Computed values

TaPbNO2 [No. 99], keeping the CaTaNO2 lattice; HISS+SOC; calculated smallest direct gap: 2.483 eV; hole effective mass (harmonic mean over directions): 0.295 m_0